Crystal & Symmetry & Case & Functional & Remark & Result \\
\hline
HfAl$_2$O$_5$ (amorphous) & - & reaction Hf-O + H2 → Hf-H + H-O of one molecule with one Hf-O bond, for one 2.11 Å Hf–O linkage taken as typical, its attacked Hf having 7 bonds to O and its outgoing O having 2 to Al and 1 to Hf, at 100° and 101° to the linkage & r²SCAN+rVV10 & not checked against measurements; a learned potential made the glass; other bonds change too; the search is unsure in glasses with a metal & energy of the molecule beside the bond before it reacts (relative to the free gas and the empty glass) 0.91 eV \\
Si2N2O & Cmc21 & Mn on Si's site, net spin 4 μB at charge -1 and 5 μB at charge -2 & r²SCAN & - & mass-weighted displacement ΔQ between the charge states (-1/-2) 2.08 amu^½ Å; largest displacement of an atom between the charge states (-1/-2) 0.24 Å \\
LaCl$_3$ (bulk) & P63/m & etch reaction LaCl3(s) + 2 THF(g) → LaCl3(THF)2(g) & r²SCAN+rVV10 & - & overall reaction energy per atom removed 1.07 eV \\
reaction Ni(Cp)* → Ni* + (Cp)* on Al-terminated NiAl(100) & - & - & harmonic transition-state theory on RPBE//rev-vdW-DF2 & a much lower path may exist; the saddle is mainly another motion than the bond's breaking & log10 of the forward rate constant in s⁻¹ (200 °C) 1.0; log10 of the forward rate constant in s⁻¹ (300 °C) 3.0; log10 of the forward rate constant in s⁻¹ (400 °C) 4.4; log10 of the backward rate constant in s⁻¹ (300 °C, per site at unit coverages) 5.1 \\